DFT results

Q: What does r²SCAN give for the (111) surface of YZr4Ru5 (P4/mmm)?
A: The surface energy is 2.31 J/m².

Q: What does r2SCAN+rVV10 give for In4Se3S2(20-3) (No. 12)?
A: The surface energy is 0.31 J/m².